DFT results

We ran r2SCAN+rVV10 on Ga2TeSe [P3m1] and found that its electron effective mass is 0.12 mₑ.
We ran LDA on ZrGeSiO₆ [P2, monoclinic] and found that its electron effective mass is 0.76 mₑ.
When a nanosheet of Bi₃SbS₃Te₃ (ε_biax = +1% in plane) is calculated with PBE+D3, the electron effective mass is 0.12 mₑ.
We ran r²SCAN on SnPb₄S₂Te₃ [C2/m, monoclinic] (remark: doubtful: the gap is so narrow that the bands may be inverted) and found that its electron effective mass is 0.15 mₑ.
We ran LDA on SnZrGeSi₃N₈ [R3m, rhombohedral] (ε = +2.4% along [0001], all other strain components zero) and found that its electron effective mass is 0.17 mₑ.
When ringwoodite (Mg₂SiO₄) (ε = -2.4% along [110], all other strain components zero) is calculated with mBJ, the electron effective mass is 0.45 mₑ.
As measured, SiO2 (amorphous) has an electron mass of 0.5 m_e (film, tunnelling effective mass, thermally grown thin oxide, Fowler-Nordheim tunnelling). When SiO₂ [Ima2, orthorhombic] (biaxial ε∥ = +1.6%, (001) plane) is calculated with WC, the electron effective mass is 0.61 mₑ.
In the lab, TaKO3 (Pm-3m) shows an electron mass of 0.8 m_e (perovskite, density-of-states, Seebeck coefficient). When cubic TaKO₃ is calculated with r²SCAN, the electron effective mass is 0.42 mₑ.
When CaMnS2 [I41/amd] is calculated with r²SCAN, the electron effective mass is 0.58 mₑ.
We ran MS2 on Sn₄AsF₄Cl [Cm, monoclinic] and found that its electron effective mass is 0.63 mₑ.
When magnesium aluminum hafnium oxide (MgAl₂HfO₆) [R32, rhombohedral] is calculated with GGA-PBE, the electron effective mass is 0.49 mₑ.
When MgGe₂O₅ [P1̄, triclinic] is calculated with LDA, the electron effective mass is 0.31 mₑ.
When B₄SbAs₂P [P4̄2m, tetragonal] is calculated with GGA-PBEsol (remark: doubtful), the electron effective mass is 0.30 mₑ.
When SnZrO3 [Pm-3m] is calculated with GGA-PBEsol, the electron effective mass is 0.24 mₑ.
When AlNO4 [P3121] is calculated with GGA-PBE, the electron effective mass is 0.58 mₑ.
We ran GGA-PBEsol on strontium hafnium titanium oxide (Sr₂HfTiO₆) [Pmm2, orthorhombic] (biaxial ε∥ = -1.5%, (001) plane) and found that its electron effective mass is 2.24 mₑ.
We ran PBE+D2 on a nanosheet of indium sulfide (InS) and found that its electron effective mass is 0.24 mₑ.
We ran GGA-PBEsol on colquiriite AlCaLiF₆ (biaxial ε∥ = +1.5%, (0001) plane) and found that its electron effective mass is 0.58 mₑ.
We ran GGA-PBE on ordered Hf₀.₅Zr₀.₅O₂ [P4̄m2, tetragonal] (at a pressure of 4 GPa) and found that its electron effective mass is 0.86 mₑ.
We ran GGA-PBEsol on cadmium gallium oxide (CdGa₂O₄) [R3m, rhombohedral] and found that its electron effective mass is 0.21 mₑ.
When BiF3 [Fm-3m] is calculated with LDA, the electron effective mass is 0.50 mₑ.
We ran GGA-PBE on gallium scandium nitride (Ga₅ScN₆) [R3, rhombohedral] (same cell size and shape as Ga₅AlN₆) and found that its electron effective mass is 0.24 mₑ.
We ran r²SCAN on barium lanthanum niobium oxide (Ba₂LaNbO₆) [C2/m, monoclinic] and found that its electron effective mass is 0.82 mₑ.
When lutetium aluminum oxide (LuAl₃O₆) [R3, rhombohedral] is calculated with GGA-PBE, the electron effective mass is 0.38 mₑ.